Simulation summary

* SiO$_{2}$/Si(110) interface, Si dangling bond (backed by three Si, a centre of the Pb family) near the interface, 0.9 Å on the silicon side of interface no. 2: HISS (remark: one site in one model; one charge is only metastable; the same calculation in HSE06 failed its lab check) transition level above valence band of Si (0/-1) 1.46 eV